Calculated properties

W2Mo2Se3Te5 (space group Cm), at 8 GPa | rev-vdW-DF2 | hole effective mass m_h* harmonically averaged over directions: 1.328 m_0
ordered HgSn₀.₅Ge₀.₅P₂ (space group No. 82) | TASK | hole effective mass m_h* harmonically averaged over directions: 0.126 m_0
PbCO₃ (space group No. 59), under 2 GPa | r²SCAN+rVV10 (remark: doubtful) | hole effective mass m_h* harmonically averaged over directions: 2.586 m_0
PbZn₃S₄ (space group No. 160), cell parameters taken from PbZn₃Se₄ | DFT-PBEsol | hole effective mass m_h* harmonically averaged over directions: 0.514 m_0
W₃Se₂Te₄ (space group No. 156), +1.6% [11̄00] uniaxial strain, lateral dimensions fixed | SCAN (remark: doubtful: the gap is so narrow that the bands may be inverted) | hole effective mass m_h* harmonically averaged over directions: 0.581 m_0
O (space group C2/m), at 3 GPa | HSE06+D3(BJ) (remark: doubtful) | hole effective mass m_h* harmonically averaged over directions: 1.270 m_0
Cd3Mg2Se4Te (space group Imm2) | DFT (r2SCAN) | hole effective mass m_h* harmonically averaged over directions: 0.512 m_0 | Hill-averaged shear modulus G_H: 15.92 GPa | isotropic Young's modulus in the Voigt–Reuss–Hill (VRH) scheme: 42.96 GPa | Poisson's ratio (Voigt–Reuss–Hill average): 0.349 | polycrystalline longitudinal sound velocity: 3.801 km/s
C7Br5N (space group Pc) | r²SCAN+rVV10 (remark: doubtful) | hole effective mass m_h* harmonically averaged over directions: 1.882 m_0
monoclinic WO3 (space group P21/c) | DFT (r2SCAN) (remark: doubtful) | hole effective mass m_h* harmonically averaged over directions: 1.874 m_0
Rb₂NaSbO₄ (space group No. 82) | DFT-PBEsol (remark: doubtful) | hole effective mass m_h* harmonically averaged over directions: 7.470 m_0
Mg4ZnSe5 (space group R-3m) | DFT (r2SCAN) | hole effective mass m_h* harmonically averaged over directions: 0.623 m_0
Ga3Se2S (space group P3m1), +1.5% biaxial strain in the (0001) plane, other dimensions held | r²SCAN+D3(BJ) | hole effective mass m_h* harmonically averaged over directions: 0.360 m_0 | energy difference ΔE with respect to the unstrained lattice: 4.093 meV atom⁻¹ | ⟨σ_∥⟩ (tension positive): 1.768 GPa